{"compound": "AgV4GaC2", "space_group": "P-6m2", "method": "N12", "DOS within ~0.2 eV of EF [states/eV per atom]": 0.525}